indium antimonate (InSbO4) in P21/c, #14, treated as non-magnetic
functional: r²SCAN
V/N: 12.0 A^3/atom